Compound; Space group; Case; Method; Remark; Dissociative adsorption barrier of gas-phase H2S (r2SCAN) [eV]
(112) Pd4Ca3P4 surface; No. 47; -; the study of a molecule's splitting in DFT (r²SCAN, on a path from the gas that only a learned potential relaxed); on (112); 0.00
(100) Pt4YCaSi4 surface; No. 99; -; the study of a molecule's splitting in DFT (r²SCAN, on a path from the gas that only a learned potential relaxed); on the YPt2Si2 side of (100); 0.00
SmPdGa; Pnma; (101) surface; the study of a molecule's splitting in DFT (r²SCAN, on a path from the gas that only a learned potential relaxed); on (101); 0.00
Pd2In2Ga; P-3m1; (0001) surface; r2SCAN; on (0001), with the saddle 0.01 eV below the gas; 0.00